First-principles data

Task: estimate the PBEsol result for Y2O2Te (I4/mmm).
Answer: V/N 18.6 Å³/atom